orthorhombic Ba2SrAg12 in #69 by MACE-MPA-0 (machine-learned potential) → bulk modulus 41 GPa
orthorhombic Hf4SbAs in #63 by PET-MAD-S 1.6 (machine-learned potential) → bulk modulus 123 GPa
Li3MgRh4Zn4 in Cm by PET-MAD-S 1.6 (machine-learned potential) → bulk modulus 106 GPa
MgRu2Al3 in P4/mmm by PBEsol → bulk modulus 123 GPa